[r2SCAN on r2SCAN+rVV10 geometries] bare (111)-oriented copper surface, I atom (bonded to 3 Cu of the surface) of reacted HI (split into I (on Cu) and H (on Cu)), surface concentration Γ = 1.14 nm⁻² (remark: other products may be lower): Bader atomic charge q(I) in the electronic ground state = -0.30 e, final-state Bader charge of I, including the core-hole charge = 0.05 e, Bader electrons gained by the adsorbate upon core-hole creation (overestimates the charge transfer) = 0.65
[DFT-HSE06] F-for-O substitution in amorphous In-Zn oxide with 2 In to every 1 Zn, O site originally coordinated by three In at 2.04, 2.05 and 2.11 Å, Fermi level at the CBM, relative to ½F2 and ½O2 (remark: a learned potential made the glass; not checked against measurements; one site in one model): defect formation energy E^f[X^q] for q = +1 = -1.49 eV
[DFT-PBEsol] polar orthorhombic (Pca21) ZrO2 with Cr on 6.25% of the cation sites and compensating vacancies on 1.56% of the O sites, stress-free, one quasi-random Zr30Cr2O63 cell, uniform polarization reversal with oxygen crossing the cation planes, through Pbcm (remark: not checked against measurements): ferroelectric switching barrier = 164.8 meV per formula unit, ΔE between final and initial polarization states, E_final − E_initial, with dopants kept on their original sites = 29.5 meV per formula unit, P_s = ΔP/2 along the c axis = 73.1 μC/cm2
[transition-state theory on rev-vdW-DF2//r2SCAN+rVV10] TiN(100) (clean surface), 1,2-ethanedithiol adsorbed, in-plane cell area 1.16 nm² (remark: not checked against measurements; its electronic state is in doubt): Arrhenius E_a for molecular desorption at 250 °C = 1.00 eV, log10 of the first-order rate constant for molecular desorption in s⁻¹ at 150 °C = 5.4, log10 of the first-order rate constant for molecular desorption in s⁻¹ at 250 °C = 7.7, log10 of the first-order rate constant for molecular desorption in s⁻¹ at 350 °C = 9.2, log10 of the first-order rate constant for molecular desorption in s⁻¹ at 450 °C = 10.3
[RPBE//r2SCAN+rVV10] mixed H/Cl-terminated Si(110), made from the one-H-per-top-Si-atom surface by replacing 0.8 H per nm² with Cl, removal of one surface atom as SiCl(g), 1.25 nm² slab cell (remark: not checked against measurements; an upper bound): ΔE_rem (minimum over sites found, any ligands supplied by the surface) = 4.53 eV
[r2SCAN+rVV10] monoclinic P21/c HfO2 with 3.12% cation-site Mg doping and 1.56% of O sites vacant for charge compensation, coherent with the (001) plane of the polar phase at -1% biaxial strain, in its own most stable orientation, one SQS supercell (Hf31MgO63): average Bader charge of Mg = 1.76 e, average Bader charge of Hf = 2.71 e, average Bader charge of O = -1.36 e
[DFT-HSE06] corundum (Al2O3), Hf on the Al site (HfAl), charge 0, spin 1/2, about C3 symmetry, nucleus: Al with 6 O at 1.85 to 1.99 Å, 5.02 Å from the atom with the most spin, mean of 3 alike: ²⁷Al quadrupolar coupling constant = 2.49 MHz, EFG asymmetry parameter η = 0.19, Voronoi spin population of the atom = 0.001 electrons
[RPBE//r2SCAN+rVV10] uncovered Mo(100) surface, 0.79 nm² slab cell (remark: r2SCAN+rVV10's magnetism here may be an artefact): surface work function = 3.91 eV